Relaxed structures from a DFT study of W substituting for Sc at the coincidence interface of Al3Sc(111) with N-terminated WC-type TaN(0001)

They can include metastable forms and reference structures, such as a clean host or a free molecule. Learned potentials proposed many of the starting structures, and made any amorphous part.

A periodic cell (Al54N48Sc17Ta36W), relaxed in r2SCAN with the first 36 atoms held:
156
Lattice="8.6688 5.0049 0 -8.6688 5.0049 0 -2.8896 1.6683 22.9648" pbc="T T T"
Ta -2.89 1.668 19.296
Ta -7.229 4.173 19.303
Ta -4.33 4.173 19.303
Ta -1.45 4.173 19.303
Ta 1.45 4.173 19.303
Ta -8.669 6.667 19.303
Ta -5.779 6.673 19.296
Ta -2.89 6.667 19.303
Ta 0 6.673 19.296
Ta 2.89 6.667 19.303
Ta -4.339 9.178 19.303
Ta -1.44 9.178 19.303
N -5.779 3.336 20.667
N -2.89 3.285 20.737
N 0 3.336 20.667
N -10.158 5.864 20.737
N -7.18 5.864 20.737
N -4.378 5.864 20.737
N -1.401 5.864 20.737
N 1.401 5.864 20.737
N 4.379 5.864 20.737
N -5.779 8.29 20.737
N -2.89 8.341 20.667
N 0 8.29 20.737
Al -4.363 2.518 21.874
Al -1.417 2.518 21.874
Al -5.779 4.972 21.874
Al 0 4.972 21.874
Al -7.252 7.523 21.874
Al -4.307 7.523 21.874
Al -1.473 7.523 21.874
Al 1.473 7.523 21.874
Al -2.89 9.977 21.874
Sc -8.669 5.004 22.115
Sc -2.89 5.004 22.115
Sc 2.89 5.004 22.115
Sc -2.889 1.668 1.325
Sc -5.779 6.672 1.334
Sc 0 6.673 1.325
Al -0.001 1.643 1.444
Al -4.312 4.181 1.445
Al -1.469 4.186 1.44
Al 1.464 4.184 1.445
Al 4.314 4.185 1.444
Al -2.887 6.649 1.445
Al 2.891 6.644 1.441
Al -1.422 9.19 1.443
Al 1.423 9.187 1.443
Al -1.453 2.501 3.778
Al 1.456 2.495 3.795
Sc -8.655 5.011 3.799
Al -5.779 5.015 3.793
Sc -2.901 5.012 3.799
Al -0.004 5.014 3.78
Sc 2.889 4.989 3.8
Al 5.784 5.013 3.78
Al -4.343 7.5 3.795
Al -1.435 7.505 3.78
Al 1.44 7.499 3.779
Al 4.341 7.498 3.78
Al -1.437 0.833 6.156
Al -2.892 3.343 6.156
Sc -0.011 3.345 6.185
Al 2.89 3.313 6.197
Al -1.451 5.838 6.154
Al 1.448 5.833 6.154
Al 4.331 5.832 6.154
Al -7.202 5.85 6.196
Al -4.354 5.851 6.196
Sc -2.876 8.349 6.186
Al 0.004 8.348 6.156
Sc 2.891 8.327 6.185
W -5.779 6.668 8.427
Al 0.067 1.689 8.547
Al -7.173 4.219 8.549
Al -1.434 4.165 8.532
Al -2.956 6.692 8.547
Sc 0 6.673 8.497
Al 2.89 6.686 8.532
Sc 5.78 6.671 8.495
Al -1.454 9.171 8.531
Al 1.46 4.102 8.554
Al 4.32 4.1 8.551
Al -4.385 4.216 8.551
Sc -2.873 4.997 10.776
Sc 2.891 5.024 10.777
Sc -0.015 10.002 10.775
Al -4.298 2.5 10.916
Al -1.465 2.474 10.917
Al 1.47 2.491 10.865
Al -5.777 5.033 10.865
Al 0.016 5.038 10.916
Al 5.766 5.037 10.916
Al -4.357 7.495 10.865
Al -1.422 7.479 10.917
Al 1.408 7.503 10.917
N -0.004 3.341 12.031
N -2.883 8.345 12.031
N 2.89 8.336 12.03
N -2.887 3.297 12.111
N -7.181 5.864 12.055
N -4.375 5.864 12.055
N -1.408 5.858 12.112
N 1.412 5.861 12.112
N 4.369 5.861 12.111
N -5.778 8.294 12.055
N -0.001 8.303 12.112
N -1.479 10.863 12.111
Ta -2.889 1.669 13.521
Ta -7.223 4.173 13.489
Ta -4.335 4.173 13.489
Ta -1.448 4.173 13.501
Ta 1.447 4.169 13.489
Ta -8.666 6.673 13.489
Ta -5.779 6.674 13.492
Ta -2.891 6.673 13.489
Ta 0.001 6.673 13.521
Ta 2.89 6.668 13.5
Ta -4.335 9.174 13.489
Ta -1.44 9.179 13.501
N -5.779 3.337 14.948
N 0.001 3.337 14.948
N -7.226 5.838 14.947
N -4.332 5.838 14.947
N -5.779 8.344 14.947
N -2.889 8.341 14.948
N -2.89 3.343 14.958
N -10.107 5.837 14.958
N -1.45 5.837 14.958
N 1.45 5.835 14.958
N 4.33 5.835 14.958
N 0.002 8.348 14.958
Ta -2.889 1.668 16.405
Ta -7.223 4.172 16.397
Ta -4.335 4.171 16.397
Ta -1.445 4.17 16.401
Ta 1.446 4.169 16.397
Ta -8.667 6.673 16.397
Ta -5.779 6.673 16.396
Ta -2.891 6.673 16.397
Ta 0 6.673 16.405
Ta 2.89 6.673 16.401
Ta -4.335 9.174 16.397
Ta -1.444 9.175 16.401
N -5.779 3.337 17.845
N -2.89 3.34 17.85
N 0.001 3.336 17.845
N -7.226 5.838 17.848
N -4.332 5.837 17.848
N 4.332 5.837 17.85
N -5.779 8.344 17.848
N -2.89 8.341 17.845
N 0.001 8.345 17.85
N -10.11 5.837 17.85
N -1.448 5.838 17.85
N 1.448 5.836 17.85

A periodic cell (Al54N48Sc17Ta36W), relaxed in r2SCAN with the first 36 atoms held:
156
Lattice="8.6688 5.0049 0 -8.6688 5.0049 0 -2.8896 1.6683 22.9648" pbc="T T T"
Ta -2.89 1.668 19.296
Ta -7.229 4.173 19.303
Ta -4.33 4.173 19.303
Ta -1.45 4.173 19.303
Ta 1.45 4.173 19.303
Ta -8.669 6.667 19.303
Ta -5.779 6.673 19.296
Ta -2.89 6.667 19.303
Ta 0 6.673 19.296
Ta 2.89 6.667 19.303
Ta -4.339 9.178 19.303
Ta -1.44 9.178 19.303
N -5.779 3.336 20.667
N -2.89 3.285 20.737
N 0 3.336 20.667
N -10.158 5.864 20.737
N -7.18 5.864 20.737
N -4.378 5.864 20.737
N -1.401 5.864 20.737
N 1.401 5.864 20.737
N 4.379 5.864 20.737
N -5.779 8.29 20.737
N -2.89 8.341 20.667
N 0 8.29 20.737
Al -4.363 2.518 21.874
Al -1.417 2.518 21.874
Al -5.779 4.972 21.874
Al 0 4.972 21.874
Al -7.252 7.523 21.874
Al -4.307 7.523 21.874
Al -1.473 7.523 21.874
Al 1.473 7.523 21.874
Al -2.89 9.977 21.874
Sc -8.669 5.004 22.115
Sc -2.89 5.004 22.115
Sc 2.89 5.004 22.115
Sc -2.891 1.67 1.319
Sc -5.777 6.67 1.319
Sc -0.003 6.67 1.318
Al 0.002 1.639 1.431
Al -4.317 4.181 1.433
Al -1.465 4.182 1.43
Al 1.469 4.182 1.431
Al 4.312 4.186 1.431
Al -2.89 6.649 1.431
Al 2.888 6.644 1.431
Al -1.424 9.19 1.433
Al 1.419 9.188 1.429
Al -4.329 2.498 3.768
Al -1.45 2.499 3.767
Al 1.452 2.497 3.764
Al -5.779 5.009 3.769
Sc -2.89 5.003 3.761
Al -0.001 5.01 3.77
Sc 2.89 5.003 3.776
Al 5.778 5.009 3.765
Al -4.34 7.501 3.768
Al -1.44 7.501 3.769
Al 1.438 7.502 3.764
Sc -0.001 10.008 3.777
Al -2.89 3.337 6.123
Al 2.887 3.33 6.129
Al -7.22 5.841 6.129
Al -4.334 5.836 6.122
Al -1.446 5.836 6.122
Al 1.44 5.842 6.129
Al 4.339 5.838 6.13
Al 7.219 5.838 6.129
Al 0.002 8.334 6.128
Sc -5.773 3.339 6.176
Sc -0.005 3.339 6.176
Sc -2.89 8.333 6.177
Sc -2.888 1.675 8.492
Al 0.002 1.694 8.532
Al -4.343 4.163 8.512
Al -1.433 4.163 8.512
Al 1.424 4.157 8.532
Al 4.357 4.157 8.533
Sc -5.77 6.667 8.492
Al -2.89 6.686 8.51
Sc -0.009 6.668 8.493
Al 2.89 6.698 8.532
Al -1.466 9.162 8.533
Al 1.469 9.161 8.534
W -2.886 5.009 10.555
Sc -8.667 5.005 10.794
Sc 2.89 5.006 10.795
Al 1.517 2.462 10.921
Al -4.261 2.554 10.917
Al -1.515 2.553 10.918
Al -5.698 5.041 10.918
Al -0.078 5.041 10.918
Al 5.78 5.088 10.921
Al -4.325 7.421 10.918
Al -1.453 7.422 10.918
Al 1.375 7.467 10.92
N -5.773 3.34 11.996
N -0.004 3.34 11.997
N -2.889 8.337 11.997
N -2.888 3.35 12.113
N -4.322 5.833 12.114
N -1.455 5.833 12.115
N -10.144 5.865 12.103
N -7.185 5.854 12.102
N 1.408 5.854 12.103
N 4.367 5.865 12.102
N -5.772 8.302 12.103
N -0.006 8.302 12.103
Ta -2.889 1.671 13.516
Ta -7.225 4.173 13.494
Ta -4.331 4.172 13.509
Ta -1.447 4.172 13.509
Ta 1.447 4.173 13.494
Ta -8.669 6.671 13.494
Ta -5.776 6.672 13.516
Ta -2.889 6.67 13.509
Ta -0.002 6.672 13.516
Ta 2.891 6.671 13.494
Ta -4.336 9.176 13.494
Ta -1.442 9.177 13.494
N 0.002 3.336 14.95
N 2.889 8.341 14.95
N -2.889 3.339 14.959
N -10.109 5.836 14.956
N -7.228 5.837 14.955
N -4.332 5.838 14.959
N -1.447 5.838 14.959
N 1.45 5.837 14.955
N 4.331 5.836 14.956
N -5.78 8.347 14.955
N -2.889 8.343 14.95
N 0.001 8.347 14.956
Ta -7.223 4.17 16.4
Ta -4.335 4.17 16.403
Ta -1.444 4.17 16.403
Ta 1.445 4.17 16.4
Ta -8.669 6.673 16.4
Ta -5.78 6.673 16.405
Ta -2.889 6.674 16.403
Ta 0.001 6.673 16.405
Ta 2.89 6.673 16.4
Ta 5.779 6.672 16.405
Ta -4.334 9.175 16.4
Ta -1.445 9.175 16.4
N -5.78 3.336 17.846
N 0.001 3.336 17.846
N -10.111 5.837 17.85
N -7.227 5.837 17.85
N 1.448 5.837 17.85
N 4.332 5.837 17.849
N -5.779 8.345 17.849
N -2.889 8.342 17.846
N 0 8.345 17.85
N -2.889 3.339 17.851
N -4.332 5.837 17.851
N -1.447 5.838 17.851

A slab (Al54N48Sc17Ta36W), relaxed in r2SCAN with the first 36 atoms held:
156
Lattice="8.6688 5.0049 0 -8.6688 5.0049 0 0 0 34.59" pbc="T T F"
Ta 0 1.662 13.432
Ta -7.229 4.173 13.432
Ta -4.33 4.173 13.432
Ta -1.45 4.173 13.432
Ta 1.45 4.173 13.432
Ta 4.33 4.173 13.432
Ta 7.229 4.173 13.432
Ta -5.779 6.672 13.426
Ta -2.89 6.667 13.432
Ta 0 6.672 13.426
Ta 2.89 6.667 13.432
Ta 5.779 6.672 13.426
N -5.779 3.336 14.796
N 0 3.336 14.796
N 5.779 3.336 14.796
N -1.489 0.859 14.867
N 1.489 0.859 14.867
N -2.89 3.285 14.867
N 2.89 3.285 14.867
N -4.378 5.864 14.867
N -1.401 5.864 14.867
N 1.401 5.864 14.867
N 4.379 5.864 14.867
N 0 8.29 14.867
Al -4.363 2.518 16.003
Al -1.417 2.518 16.003
Al 1.417 2.518 16.003
Al 4.362 2.518 16.003
Al -5.779 4.972 16.003
Al 0 4.972 16.003
Al 5.779 4.972 16.003
Al -1.473 7.523 16.003
Al 1.473 7.523 16.003
Sc 0 -0.001 16.244
Sc -2.89 5.004 16.244
Sc 2.89 5.004 16.244
N -1.449 0.842 6.5
N 1.442 0.842 6.499
N -5.783 3.344 6.499
N -2.893 3.344 6.499
N -0.003 3.344 6.499
N 2.886 3.344 6.499
N 5.776 3.344 6.499
N -4.338 5.847 6.499
N -1.448 5.847 6.5
N 1.441 5.847 6.5
N 4.331 5.847 6.499
N -0.004 8.349 6.499
Ta -2.889 1.667 7.559
Ta 0.001 1.667 7.557
Ta -7.223 4.169 7.557
Ta -4.333 4.169 7.557
Ta -1.444 4.169 7.557
Ta 1.446 4.169 7.557
Ta 4.335 4.169 7.557
Ta -5.778 6.672 7.559
Ta -2.889 6.672 7.557
Ta 0.001 6.672 7.559
Ta 2.891 6.671 7.557
Ta -1.444 9.174 7.557
N -2.889 3.334 9.134
N 0.001 3.334 9.134
N 2.891 3.334 9.134
N -7.223 5.837 9.134
N -4.333 5.837 9.134
N -1.444 5.837 9.134
N 1.446 5.837 9.134
N 4.335 5.837 9.134
N 7.225 5.837 9.134
N -2.888 8.339 9.134
N 0.001 8.339 9.134
N 2.891 8.339 9.134
Ta -2.89 1.667 10.534
Ta 0 1.668 10.534
Ta 2.89 1.667 10.534
Ta -7.224 4.17 10.534
Ta -4.334 4.17 10.534
Ta -1.445 4.17 10.534
Ta 1.445 4.17 10.534
Ta 4.335 4.17 10.534
Ta 7.224 4.17 10.534
Ta -2.889 6.673 10.534
Ta 0 6.672 10.535
Ta 2.89 6.673 10.534
N -1.442 0.832 11.995
N -5.779 3.336 11.99
N -2.889 3.338 11.995
N 0 3.336 11.99
N 2.89 3.338 11.995
N 5.779 3.336 11.99
N -7.226 5.837 11.995
N -4.332 5.837 11.995
N -1.447 5.837 11.995
N 1.448 5.837 11.995
N 4.332 5.837 11.995
N 0 8.343 11.995
Sc -5.778 3.339 18.418
Sc 0.003 3.333 18.417
Sc -2.892 8.338 18.417
Al 1.467 0.847 18.526
Al -2.888 3.302 18.523
Al 2.889 3.307 18.525
Al -4.356 5.852 18.528
Al -1.417 5.853 18.525
Al 1.42 5.855 18.526
Al 4.361 5.856 18.524
Al 7.197 5.852 18.527
Al -0.002 8.306 18.522
Sc -2.891 1.668 20.863
Al -0.002 1.672 20.863
Sc 2.889 1.668 20.857
Al -4.338 4.167 20.862
Al -1.439 4.166 20.865
Al 1.44 4.169 20.862
Al 4.337 4.169 20.861
Al 7.215 4.166 20.866
Al -2.888 6.677 20.863
Sc 0 6.674 20.863
Al 2.889 6.682 20.867
Al 1.445 9.172 20.861
Sc 0.003 0.005 23.247
Al -1.447 2.508 23.23
Al 1.431 2.509 23.216
Al 4.345 2.51 23.218
Al -5.781 4.995 23.222
Sc -2.897 5.01 23.246
Al -0.007 5.006 23.234
Sc 2.887 5.001 23.247
Al 5.782 5.006 23.232
Al -1.446 7.513 23.23
Al 1.447 7.505 23.23
Al 4.33 7.505 23.229
Al -1.425 0.822 25.63
Al 1.433 0.829 25.6
Sc -0.007 3.342 25.576
Sc 5.781 3.342 25.575
Al -2.892 3.368 25.626
Al 2.888 3.354 25.598
Al -4.327 5.835 25.6
Al -1.472 5.828 25.632
Al 1.465 5.831 25.632
Al 4.308 5.83 25.629
Sc 2.888 8.338 25.575
Al -0.003 8.373 25.628
W 2.884 1.679 27.604
Sc -2.892 1.677 27.908
Sc -0.006 6.681 27.911
Al 0.082 1.654 28.088
Al 1.504 4.109 28.089
Al 4.269 4.11 28.087
Al -1.485 4.2 28.084
Al 7.254 4.2 28.087
Al -7.201 4.267 28.089
Al -4.365 4.267 28.095
Al 2.887 6.639 28.08
Al -2.979 6.66 28.09

A slab (Al54N48Sc17Ta36W), relaxed in r2SCAN with the first 36 atoms held:
156
Lattice="8.6688 5.0049 0 -8.6688 5.0049 0 0 0 34.59" pbc="T T F"
Ta 0 1.662 13.432
Ta -7.229 4.173 13.432
Ta -4.33 4.173 13.432
Ta -1.45 4.173 13.432
Ta 1.45 4.173 13.432
Ta 4.33 4.173 13.432
Ta 7.229 4.173 13.432
Ta -5.779 6.672 13.426
Ta -2.89 6.667 13.432
Ta 0 6.672 13.426
Ta 2.89 6.667 13.432
Ta 5.779 6.672 13.426
N -5.779 3.336 14.796
N 0 3.336 14.796
N 5.779 3.336 14.796
N -1.489 0.859 14.867
N 1.489 0.859 14.867
N -2.89 3.285 14.867
N 2.89 3.285 14.867
N -4.378 5.864 14.867
N -1.401 5.864 14.867
N 1.401 5.864 14.867
N 4.379 5.864 14.867
N 0 8.29 14.867
Al -4.363 2.518 16.003
Al -1.417 2.518 16.003
Al 1.417 2.518 16.003
Al 4.362 2.518 16.003
Al -5.779 4.972 16.003
Al 0 4.972 16.003
Al 5.779 4.972 16.003
Al -1.473 7.523 16.003
Al 1.473 7.523 16.003
Sc 0 -0.001 16.244
Sc -2.89 5.004 16.244
Sc 2.89 5.004 16.244
N -1.448 0.842 6.499
N 1.441 0.842 6.499
N -5.783 3.345 6.499
N -2.893 3.343 6.499
N -0.004 3.345 6.499
N 2.886 3.343 6.499
N 5.776 3.345 6.499
N -4.338 5.847 6.499
N -1.448 5.847 6.499
N 1.441 5.847 6.499
N 4.331 5.847 6.499
N -0.004 8.348 6.499
Ta 0.001 1.667 7.557
Ta -4.333 4.169 7.557
Ta -1.444 4.169 7.557
Ta 1.446 4.169 7.557
Ta 4.335 4.169 7.557
Ta -5.778 6.671 7.559
Ta -2.889 6.672 7.557
Ta 0.001 6.671 7.559
Ta 2.891 6.672 7.557
Ta 5.78 6.671 7.559
Ta -1.444 9.174 7.557
Ta 1.446 9.174 7.557
N -2.889 3.334 9.134
N 0.001 3.334 9.134
N 2.891 3.335 9.134
N -7.223 5.837 9.134
N -4.333 5.837 9.134
N -1.444 5.837 9.134
N 1.446 5.837 9.134
N 4.335 5.837 9.134
N 7.225 5.837 9.134
N -2.889 8.339 9.134
N 0.001 8.339 9.134
N 2.891 8.339 9.134
Ta -2.89 1.667 10.534
Ta 0 1.668 10.534
Ta 2.89 1.667 10.534
Ta -7.224 4.17 10.534
Ta -4.335 4.17 10.534
Ta -1.445 4.17 10.534
Ta 1.445 4.17 10.534
Ta 4.335 4.17 10.534
Ta 7.224 4.17 10.534
Ta -2.89 6.672 10.534
Ta 0 6.673 10.534
Ta 2.89 6.672 10.534
N -1.442 0.832 11.995
N -5.779 3.336 11.99
N -2.89 3.338 11.995
N 0 3.336 11.99
N 2.89 3.338 11.995
N -7.226 5.837 11.995
N -4.332 5.837 11.995
N -1.447 5.837 11.995
N 1.448 5.837 11.995
N 4.332 5.837 11.995
N -2.889 8.341 11.99
N 0 8.343 11.995
Sc -5.778 3.337 18.416
Sc 0 3.335 18.419
Sc 5.778 3.336 18.414
Al 1.472 0.849 18.526
Al -2.891 3.303 18.525
Al 2.889 3.303 18.524
Al -4.358 5.853 18.53
Al -1.418 5.856 18.527
Al 1.421 5.856 18.529
Al 4.358 5.854 18.528
Al 7.197 5.853 18.528
Al 0 8.31 18.525
Sc -2.884 1.673 20.874
Al -0.002 1.682 20.857
Sc 2.881 1.673 20.873
Al -4.341 4.17 20.856
Al -1.436 4.165 20.855
Al 1.433 4.163 20.856
Al 4.338 4.169 20.855
Al -2.893 6.68 20.857
Sc 0 6.666 20.875
Al 2.892 6.68 20.858
Al -1.451 9.171 20.857
Al 1.447 9.171 20.856
Al -1.428 2.513 23.226
Al 1.425 2.513 23.223
Al -5.778 5.009 23.239
Sc -2.892 5.007 23.223
Al -0.002 4.988 23.23
Sc 2.888 5.006 23.222
Al 5.774 5.011 23.242
Sc 8.667 5.004 23.22
Al -4.337 7.504 23.237
Al -1.442 7.508 23.239
Al 1.44 7.508 23.238
Al 4.333 7.504 23.236
W 0.001 3.333 25.357
Al -1.394 0.877 25.619
Al 1.388 0.878 25.617
Sc -5.779 3.34 25.553
Sc 5.773 3.339 25.555
Al -2.824 3.361 25.616
Al 2.821 3.366 25.615
Al -4.295 5.818 25.628
Al -1.433 5.772 25.62
Al 1.43 5.775 25.621
Al 4.292 5.819 25.627
Al -0.003 8.389 25.625
Sc -5.763 6.668 27.916
Sc -0.004 6.703 27.918
Sc 5.756 6.668 27.916
Al -0.003 1.748 27.988
Al -1.379 4.136 27.989
Al 1.374 4.136 27.99
Al -7.258 4.205 28.03
Al -4.298 4.186 28.042
Al 4.288 4.189 28.033
Al 7.25 4.203 28.028
Al -2.882 6.641 28.035
Al 2.878 6.642 28.033
